We ran HSE06 on r2SCAN+rVV10 geometries on wurtzite AlN doped with O (6.25% of anion sites), charge-compensated by cation vacancies (2.08% of cation sites) ((0001) film at +3% biaxial strain, Al47N45O3 cell, uniform polarization reversal through the layered hexagonal structure) (remark: not checked against measurements) and found that its polarisation switching barrier is 195.2 meV per formula unit. We ran HSE06 on r2SCAN+rVV10 geometries on polar orthorhombic (Pca21) Hf0.5Zr0.5O2 with Er on 6.25% of the cation sites and compensating vacancies on 1.56% of the O sites ((001) film at 0% biaxial strain, one quasi-random Hf15Zr15Er2O63 cell, uniform polarization reversal with oxygen crossing the cation planes, through Pbcm) (remark: not checked against measurements) and found that its polarisation switching barrier is 180.1 meV per formula unit. When Ba,Nb-codoped polar orthorhombic ZrO2 (Pca2₁) with 3.12% Ba and 6.25% Nb on the cation sites (stress-free, one quasi-random Zr29Nb2BaO64 cell, uniform polarization reversal with the polar and spacer layers swapping roles) is calculated with HSE06 on r2SCAN+rVV10 geometries (remark: not checked against measurements), the polarisation switching barrier is 30.5 meV per formula unit. We ran DFT (r2SCAN) on polar orthorhombic (Pca21) Hf0.25Zr0.75O2 with Ga on 6.25% of the cation sites and compensating vacancies on 1.56% of the O sites (stress-free, one quasi-random Zr23Hf7Ga2O63 cell, uniform polarization reversal with oxygen crossing the cation planes, through Pbcm) (remark: not checked against measurements) and found that its polarisation switching barrier is 143.7 meV per formula unit, its energy of the polarization-reversed state with respect to the starting state, for a fixed dopant arrangement is 7.8 meV per formula unit and its half the switched polarization along c is 73.2 μC/cm². We ran r2SCAN+rVV10 on polar orthorhombic ZrO2 (space group 29) with cation-site Lu at 6.25% and compensating O vacancies on 1.56% of the O sublattice ((111) film at +2% biaxial strain, one quasi-random Zr30Lu2O63 cell, uniform polarization reversal through the tetragonal structure) (remark: not checked against measurements; the tetragonal structure is distorted) and found that its polarisation switching barrier is 21.2 meV per formula unit, its energy of the polarization-reversed state with respect to the starting state, for a fixed dopant arrangement is 7.6 meV per formula unit, its half the switched polarization along c is 42.8 μC/cm² and its Ps (⊥ film plane) is 24.3 μC/cm². We ran DFT (PBEsol) on wurtzite AlN co-doped with Mg (16.7% of cation sites) and Ti (16.7% of cation sites) ((0001) film at 0% biaxial strain, one quasi-random Al32Mg8Ti8N48 cell, lowest unconstrained path found for polarization reversal in 48 formula units) (remark: not checked against measurements) and found that its polarisation switching barrier is 64.5 meV per formula unit. We ran DFT (r2SCAN) on wurtzite AlN co-doped with Zn (16.7% of cation sites) and Si (16.7% of cation sites) ((0001) film at -1% biaxial strain, one quasi-random Al32Zn8Si8N48 cell, lowest unconstrained path found for polarization reversal in 48 formula units) (remark: not checked against measurements) and found that its polarisation switching barrier is 90.7 meV per formula unit. We ran DFT (r2SCAN) on polar orthorhombic (Pca21) Hf0.5Zr0.5O2 with La on 3.12% of the cation sites and F on 1.56% of the anion sites (stress-free, one quasi-random Zr16Hf15LaO63F cell, uniform polarization reversal with the polar and spacer layers swapping roles) (remark: not checked against measurements; another path to the same state is lower) and found that its polarisation switching barrier is 64.0 meV per formula unit. When wz-Zn0.67Mg0.33O alloyed with Se at an anion fraction of 4.17% (stress-free, one quasi-random Zn32Mg16O46Se2 cell, lowest unconstrained path found for polarization reversal in 48 formula units) is calculated with HSE06 on r2SCAN+rVV10 geometries (remark: not checked against measurements), the polarisation switching barrier is 48.1 meV per formula unit. When polar orthorhombic (Pca21) Hf0.5Zr0.5O2 with Sn on 6.25% of the cation sites ((001) film at 0% biaxial strain, one quasi-random Hf15Zr15Sn2O64 cell, uniform polarization reversal with oxygen crossing the cation planes, through Pbcm) is calculated with HSE06 on r2SCAN+rVV10 geometries (remark: not checked against measurements), the polarisation switching barrier is 182.8 meV per formula unit. We ran HSE06 on r2SCAN+rVV10 geometries on polar orthorhombic Hf0.75Zr0.25O2 with Ti substituting for 6.25% of the cations (stress-free, one quasi-random Hf23Zr7Ti2O64 cell, uniform polarization reversal through the tetragonal structure) (remark: not checked against measurements) and found that its polarisation switching barrier is 59.8 meV per formula unit. We ran HSE06 on r2SCAN+rVV10 geometries on polar orthorhombic HfO2 (space group 29) with cation-site Lu at 6.25% and compensating O vacancies on 1.56% of the O sublattice ((001) film at -2% biaxial strain, one quasi-random Hf30Lu2O63 cell, uniform polarization reversal with the polar and spacer layers swapping roles) (remark: not checked against measurements) and found that its polarisation switching barrier is 64.6 meV per formula unit.